Calculated properties

orthorhombic BaAg6O4 (Pnna); r2SCAN; conduction-band effective mass: 1.20 m0
cubic TiW2Cr (F-43m); r2SCAN; ΔE_f: 0.07 eV/atom
Na3UV2S6 (C2/m); r2SCAN; volume: 19.8 A^3/atom
orthorhombic CaYAu4 (Amm2); r2SCAN; electron occupation of the 4d subshell per yttrium atom: 2.2; Y 4d-band center vs. E_F (occupied states): -3.08 eV; electron occupation of the 5d subshell per gold atom: 9.7; Au 5d-band center vs. E_F (occupied states): -4.60 eV